Formula; Symmetry; Case; Functional; Site-averaged isomer shift δIS (rel. to Ir metal) [mm/s]
Fe4RuIr5; P4/mmm, #123; iridium-193 Mössbauer spectra; DFT-r2SCAN; 0.62